Computed values

C26H26F2O2Ti (C2, No. 5); r2SCAN+rVV10; mean electron effective mass: 48.00 electron masses
RbSrInO3 (Cmcm, No. 63); DFT-r2SCAN; mean electron effective mass: 0.39 electron masses
MnWO3F2 (Cmcm); r2SCAN+U; mean electron effective mass: 2.20 electron masses
Sr6ZnOs2O12 (C2/m, No. 12); DFT-r2SCAN; mean electron effective mass: 10.00 electron masses
ordered CuBSe1.5S0.5 (C2, No. 5); DFT-r2SCAN; mean electron effective mass: 0.45 electron masses
ordered Cs1.5Rb0.5KAs (P3m1, No. 156); r2SCAN+rVV10; mean electron effective mass: 0.21 electron masses
SrCaAgSb (F-43m, No. 216); r2SCAN+rVV10; mean electron effective mass: 0.17 electron masses
SmYBr3 (C2/m, No. 12); r2SCAN+rVV10; mean electron effective mass: 1.80 electron masses
Mg3(AsO4)2 (Cmce, No. 64); DFT-r2SCAN; mean electron effective mass: 0.42 electron masses
Ba(AsF6)2 (P1); r2SCAN+rVV10; mean electron effective mass: 0.97 electron masses
MgGa2S4 (I-42m, No. 121); DFT-r2SCAN; mean electron effective mass: 0.26 electron masses
ordered Cs1.5Rb0.5Te (P-4m2, No. 115); r2SCAN+rVV10; mean electron effective mass: 0.33 electron masses